Formula & Space group & System & Method & Remark & Result \\
\hline
orthorhombic Ag$_{3}$Sb & Pmmn & r²SCAN geometry, a < c < b setting & r2SCAN meta-GGA & - & ballistic conductance per unit area across the (111) plane 0.261 ×10¹⁵ S/m² \\
Hf2Pd2In & P4/mbm & - & TASK & not checked against measurements; the lattice has imaginary phonons at 295 K in one or more functionals & ballistic conductance per unit area across the (001) plane 0.699 ×10¹⁵ S/m²; ballistic conductance per unit area across the (100) plane 0.278 ×10¹⁵ S/m²; ballistic conductance per unit area across the (110) plane 0.256 ×10¹⁵ S/m²; ballistic conductance per unit area across the (101) plane 0.649 ×10¹⁵ S/m²; ballistic conductance per unit area across the (111) plane 0.613 ×10¹⁵ S/m²; direction-averaged specific Sharvin conductance 0.452 ×10¹⁵ S/m² \\
C15 YPt$_{2}$ & - & r2SCAN lattice parameters and atomic positions & r2SCAN meta-GGA & - & ballistic conductance per unit area across the (001) plane 0.405 ×10¹⁵ S/m²; ballistic conductance per unit area across the (110) plane 0.424 ×10¹⁵ S/m²; ballistic conductance per unit area across the (111) plane 0.433 ×10¹⁵ S/m² \\
fluorite-type PtAl2 & Fm-3m & r2SCAN structure & r2SCAN meta-GGA & - & ballistic conductance per unit area across the (001) plane 0.925 ×10¹⁵ S/m²; ballistic conductance per unit area across the (110) plane 0.897 ×10¹⁵ S/m²; ballistic conductance per unit area across the (111) plane 0.928 ×10¹⁵ S/m² \\
hexagonal Zr$_{5}$CdPb$_{3}$ & P6$_{3}$/mcm & r2SCAN lattice parameters and atomic positions & LAK & - & ballistic conductance per unit area across the (0001) plane 0.486 ×10¹⁵ S/m²; ballistic conductance per unit area across the (10$\bar{1}$0) plane 0.196 ×10¹⁵ S/m²; ballistic conductance per unit area across the (11$\bar{2}$0) plane 0.199 ×10¹⁵ S/m²; ballistic conductance per unit area across the (10$\bar{1}$1) plane 0.415 ×10¹⁵ S/m² \\
orthorhombic ZrPtSi & Pnma & at the r2SCAN equilibrium geometry, lattice constants ordered b < a < c & HSE06 hybrid DFT & its Fermi surface is small, so slight doping could change this greatly & ballistic conductance per unit area across the (001) plane 0.0410 ×10¹⁵ S/m²; ballistic conductance per unit area across the (100) plane 0.0382 ×10¹⁵ S/m²; ballistic conductance per unit area across the (010) plane 0.0600 ×10¹⁵ S/m²; ballistic conductance per unit area across the (110) plane 0.0566 ×10¹⁵ S/m²; ballistic conductance per unit area across the (101) plane 0.0402 ×10¹⁵ S/m²; ballistic conductance per unit area across the (011) plane 0.0565 ×10¹⁵ S/m² \\
rhombohedral Ba$_{2}$Mg$_{17}$ & R$\bar{3}$m & r2SCAN lattice parameters and atomic positions & LAK & - & ballistic conductance per unit area across the (0001) plane 0.371 ×10¹⁵ S/m²; ballistic conductance per unit area across the (10$\bar{1}$0) plane 0.326 ×10¹⁵ S/m²; ballistic conductance per unit area across the (11$\bar{2}$0) plane 0.324 ×10¹⁵ S/m²; ballistic conductance per unit area across the (10$\bar{1}$1) plane 0.337 ×10¹⁵ S/m² \\
orthorhombic BaAu & Pnma & r²SCAN geometry, b < c < a setting & r2SCAN meta-GGA & - & ballistic conductance per unit area across the (111) plane 0.305 ×10¹⁵ S/m² \\
Ba2Pd & Pnma & r2SCAN structure, axes b < a < c & r2SCAN meta-GGA & - & ballistic conductance per unit area across the (111) plane 0.243 ×10¹⁵ S/m² \\
hexagonal niobium disilicide & - & - & r²SCAN+SOC & not checked against measurements & ballistic conductance per unit area across the (0001) plane 0.347 ×10¹⁵ S/m²; ballistic conductance per unit area across the (10$\bar{1}$0) plane 0.353 ×10¹⁵ S/m²; ballistic conductance per unit area across the (11$\bar{2}$0) plane 0.364 ×10¹⁵ S/m²; ballistic conductance per unit area across the (10$\bar{1}$1) plane 0.378 ×10¹⁵ S/m²; direction-averaged specific Sharvin conductance 0.371 ×10¹⁵ S/m² \\
orthorhombic Pd$_{5}$Ga$_{3}$ & Pbam & r2SCAN-relaxed structure, c < a < b & LAK & - & ballistic conductance per unit area across the (111) plane 0.454 ×10¹⁵ S/m² \\
L12 trinickel silicide & - & - & r2SCAN meta-GGA & not checked against measurements & ballistic conductance per unit area across the (001) plane 0.283 ×10¹⁵ S/m²; ballistic conductance per unit area across the (110) plane 0.317 ×10¹⁵ S/m²; ballistic conductance per unit area across the (111) plane 0.320 ×10¹⁵ S/m²; direction-averaged specific Sharvin conductance 0.311 ×10¹⁵ S/m² \\